| crystal | symmetry | method | mean nearest-neighbour (NN) distance of aluminum for a coordination number of 6 [Å] | mean nearest-neighbour (NN) distance of gallium for a coordination number of 6 [Å] |
|---|---|---|---|---|
| monoclinic Sc₃Al₂GaN₆ | C2/m | DFT (PBEsol) | 2.141 | 2.199 |